First-principles data

HgS in Pmmn, (100) surface, 6.3 Å film
functional: hybrid DFT (HSE06)
theoretical minimum vertical band gap: 1.798 eV
expt.: bulk HgS (P3121): band gap = 2.1 eV (red form)

Ca2HfO4 in Pbam, #55
functional: hybrid DFT (HSE06)
theoretical minimum vertical band gap: 5.477 eV